Simulation summary

| compound | case | functional | remark | result |
|---|---|---|---|---|
| Mo(NMe2)4 adsorbed on bare α-MoO3(010) | coverage 0.77 per nm², intact | r2SCAN+rVV10 | electrons probably enter the slab's conduction band, so it's sensitive to the cell and method | min. d(Mo–O), adsorbate Mo to surface O 2.03 Å; largest Δd(Mo-N) on adsorption 0.063 Å; largest Δd(C-N) on adsorption -0.010 Å; largest Δd(C-H) on adsorption -0.010 Å |
| Mo(NMe2)4 adsorbed on hydroxylated monoclinic ZrO2(-111), with 4.5 bridging OH per nm² | coverage 0.75 × 10¹⁴ cm⁻², molecular state | r2SCAN+rVV10 | a lower magnetic state wasn't used; at best metastable, as a reacted form is lower in r2SCAN+rVV10; a bond of the surface opens | min. d(Mo–O), adsorbate Mo to surface O 2.15 Å; min. d(N–Zr), adsorbate N to surface Zr 2.37 Å; min. d(H···N), H-bond with surface O-H as the donor 1.76 Å; largest Δd(Mo-N) on adsorption 0.317 Å; largest Δd(C-N) on adsorption 0.020 Å; largest Δd(C-H) on adsorption -0.013 Å |
| MoF6 adsorbed on bare anatase TiO2(101) | coverage 0.86 per nm², intact | r2SCAN+rVV10 | at best metastable, as a reacted form is lower in r2SCAN+rVV10 | min. d(Mo–O), adsorbate Mo to surface O 2.07 Å; min. d(F–Ti), adsorbate F to surface Ti 2.06 Å; largest Δd(Mo-F) on adsorption 0.181 Å |
| Mo(NtBu)2(NMe2)2 adsorbed on bare Cu2O(111) | coverage 0.81 × 10¹⁴ cm⁻², molecular state | r2SCAN+rVV10 | - | min. d(Mo–O), adsorbate Mo to surface O 2.15 Å; min. d(N–Cu), adsorbate N to surface Cu 1.92 Å; largest Δd(Mo-N) on adsorption 0.271 Å; largest Δd(C-N) on adsorption 0.033 Å; largest Δd(C-H) on adsorption -0.013 Å |
| Mo(NtBu)2(NMe2)2 adsorbed on bare RuO2(110) | coverage 0.85 × 10¹⁴ cm⁻², molecular state | rev-vdW-DF2 | partly dissociated, with a bond stretched by over 18%; at best metastable, as a reacted form is lower in r2SCAN+rVV10 | min. d(Mo–O), adsorbate Mo to surface O 2.04 Å |